Calculations on Ta$_{2}$LiRbO$_{6}$ (#38) (-2% biaxial strain in the (001) plane) with revPBE yield an electron effective mass m* of 0.54 m₀. With DFT-LDA, we obtain for SiO$_{2}$ (#1) (+0.5% biaxial strain in the (001) plane) an electron effective mass m* of 2.15 m₀. As measured, SiO2 (amorphous) has an electron mass of 0.5 m_e (film, tunnelling effective mass, thermally grown thin oxide, Fowler-Nordheim tunnelling). With DFT (PBEsol), we obtain for SrBa$_{2}$SeO$_{6}$ (#148) an electron effective mass m* of 0.49 m₀. With rev-vdW-DF2, we obtain for SnO (#36) an electron effective mass m* of 0.30 m₀. With DFT (r2SCAN), we obtain for Ag2PbO2 (C2/c) an electron effective mass m* of 0.53 m₀. Calculations on HfCe$_{2}$O$_{6}$ (#71) (+3% uniaxial strain along [100]) with DFT (PBEsol) (remark: doubtful) yield an electron effective mass m* of 5.90 m₀. With optB88-vdW, we obtain for CaSrAsI (#25) (+0.5% biaxial strain in the (001) plane) an electron effective mass m* of 0.27 m₀. Calculations on NbYO$_{4}$ (#115) (at 12 GPa) with revPBE (remark: doubtful) yield an electron effective mass m* of 0.62 m₀. Calculations on a 2D form of AlGaIn2Se6 (+1.5% in-plane biaxial strain) with DFT (PBEsol) yield an electron effective mass m* of 0.32 m₀. With DFT (PBEsol), we obtain for spinel WNa$_{2}$O$_{4}$ an electron effective mass m* of 0.52 m₀. With AM05, we obtain for AlGa$_{2}$Sc$_{3}$N$_{6}$ (#8) (+0.8% biaxial strain in the (100) plane) an electron effective mass m* of 0.32 m₀. With DFT (PBEsol), we obtain for CdPO$_{3}$ (#146) (-1.2% uniaxial strain along [0001]) an electron effective mass m* of 1.49 m₀. With GFN1-xTB (tight binding), we obtain for Si (#12) (+2.4% uniaxial strain along [100]) (remark: doubtful) an electron effective mass m* of 0.39 m₀. Experimentally, unstrained Si (phase not stated) has an electron mass of 0.19 m_e (light electrons (smaller of two masses)). With GLLB-SC, we obtain for CdZnTe2 (R3m) (-1% uniaxial strain along [11-20]) an electron effective mass m* of 0.08 m₀. Calculations on NbTaO$_{5}$ (#107) with GLLB-SC (remark: doubtful) yield an electron effective mass m* of 0.54 m₀. Calculations on Cd$_{4}$GeSiO$_{8}$ (#82) with DFT (PBEsol) yield an electron effective mass m* of 0.26 m₀.